* OH-terminated amorphous SiO₂ (4.1 OH nm⁻²), band of the Si-O stretch of OH bonded to Si (mixed with the motion of the slab's own bonds; Si-O stretch of O bonded to Mo and Si; the lower in wavenumber of 2 such; 5 modes per cell) at the reacting site after the step O-H* + O-MoCl4* → (O)2MoCl3* + HCl (earlier: MoCl5 binds at O-H and loses Cl as HCl), cell covering 1.5 square nanometres: rev-vdW-DF2 (remark: one small patch, and a learned potential made the glass; another conformer than in r2SCAN+rVV10; the product may have lower forms) bond length averaged over the stretching bonds 1.629 Å